formula  space group  system  method  remark  result
GeP  No. 166  nanosheet, 3 monolayers  rVV10  -  density of states within about 0.2 eV of the Fermi level 0.066 states/eV per atom
Ti₂Ru  No. 63  -  HSE06 hybrid DFT  -  density of states within about 0.2 eV of the Fermi level 0.572 states/eV per atom
Pd₂AuGa₂  No. 127  (100) slab, 3.6 Å thick film  HSE06 hybrid DFT  -  density of states within about 0.2 eV of the Fermi level 0.419 states/eV per atom
Sc₂Pt₂Ga  No. 71  (100) slab, 8.5 Å thick film  r2SCAN+SOC  -  density of states within about 0.2 eV of the Fermi level 0.652 states/eV per atom
La₆CN₂  No. 2  (110) slab, 9.2 Å thick film  DFT (PBEsol)  -  density of states within about 0.2 eV of the Fermi level 0.975 states/eV per atom
MoFe₂Al  No. 225  (110) slab, 8.2 Å thick film  r2SCAN meta-GGA  not the ground state; doubtful  density of states within about 0.2 eV of the Fermi level 0.935 states/eV per atom; spin polarisation near the Fermi level -16.85 %; largest spin moment on one atom 2.008 μB
Hf2Al  I4/mcm  -  HSE06 hybrid DFT  -  density of states within about 0.2 eV of the Fermi level 0.690 states/eV per atom
MoIr8  I4/mmm  (100) surface, 16.3 Å film  HSE06 hybrid DFT  -  density of states within about 0.2 eV of the Fermi level 0.611 states/eV per atom
PtV2S6  C2/m  sheet, 2 layers  DFT-LDA  -  density of states within about 0.2 eV of the Fermi level 0.208 states/eV per atom
TaMnCo₂  No. 225  (110) slab, 4.2 Å thick film  r2SCAN+rVV10  -  density of states within about 0.2 eV of the Fermi level 0.857 states/eV per atom; spin polarisation near the Fermi level -21.00 %; largest spin moment on one atom 3.822 μB
VO₂  No. 2  (010) slab, 10.0 Å thick film  r2SCAN meta-GGA  -  density of states within about 0.2 eV of the Fermi level 0.202 states/eV per atom; spin polarisation near the Fermi level 100 %; largest spin moment on one atom 1.488 μB
TiRu₅Si₄  No. 123  (101) slab, 11.5 Å thick film  GAM  -  density of states within about 0.2 eV of the Fermi level 0.404 states/eV per atom